- NiAl4 (I4/m): DFT-PBE density of states within about 0.2 eV of the Fermi energy 0.408 states/eV per atom
- Ga$_2$SeS (P6$_3$mc), 2D sheet, 3 layers: r2SCAN+D3(BJ) calculated minimum direct energy gap 1.871 eV
- Nb$_2$Cd$_3$Sb$_3$P (R3m): DFT-PBEsol calculated band-gap energy 0.00 eV
- brannerite cadmium metavanadate, (010) surface, 5.3 Å film: vdW-DF-C09 IP 7.02 eV
- layered LiCoO2 (R-3m), P substituting for O, 1 in 14: DFT-PBE cell length a 2.902 Å, c lattice constant 14.28 Å, average nearest-neighbor distance at the 6-coordinate dopant site 2.233 Å, change in average atomic volume 5.764 %
- PdPtGeSi (Pm): DFT-PBEsol density of states within about 0.4 eV of the Fermi energy 0.261 states/eV per atom, energy of mixing ΔE$_{mix}$ (reference states: Pt$_2$GeSi and Pd$_2$GeSi, both in space group Pmc21) -11.97 meV atom⁻¹
- MgCu$_4$Sn (F$\bar{4}$3m): DFT-PBEsol density of states within about 0.4 eV of the Fermi energy 0.162 states/eV per atom
- PbCdTe$_2$ (R3m): PBEsol+D3 harmonic average of the effective mass of holes over crystal directions 0.399 m_e